DFT results

We ran MACE-MPA-0 (machine-learned potential) on the (11-20) surface of CsAcSSe in R3m (8.9 Å film) and found that its surface energy is 0.50 J/m².
When the Tl_P^× defect in Pt5TlP in No. 123 (28-atom supercell, referenced to the pure elements) is calculated with PBEsol, the formation energy is 3.59 eV.